At the HSE06 hybrid DFT level, orthorhombic ZrRhPdAu in Pmmm (+0.8% [010] uniaxial strain) shows a cell volume per atom of 16 A^3/atom.
At the r2SCAN meta-GGA level, tetragonal ordered Hf<sub>1.5</sub>Zr<sub>0.5</sub>Rh in P4/mmm shows a cell volume per atom of 19 A^3/atom.
According to r2SCAN meta-GGA, trigonal La<sub>3</sub>Te<sub>2</sub>S in P-3m1 (under an applied pressure of 2 GPa) has a cell volume per atom of 30 A^3/atom.
According to SevenNet-l3i5 (machine-learned potential), tetragonal Y<sub>2</sub>BiO<sub>2</sub> in I4/mmm has a cell volume per atom of 21 A^3/atom.
According to DFT (PBEsol), tetragonal Fe<sub>5</sub>SiAs in P4/mmm (biaxial ε<sub>∥</sub> = -2%, (001) plane) has a cell volume per atom of 12 A^3/atom.
At the DFT (PBEsol) level, rhombohedral YAl<sub>3</sub>O<sub>6</sub> in R3 (+2.25% [0001] uniaxial strain) shows a cell volume per atom of 10 A^3/atom.
At the DFT (PBEsol) level, KLiCu2Se2 in C2/m shows a cell volume per atom of 19 A^3/atom.
At the optB88-vdW level, monoclinic Rb<sub>2</sub>AuAgSe<sub>2</sub> in C2/m shows a cell volume per atom of 36 A^3/atom.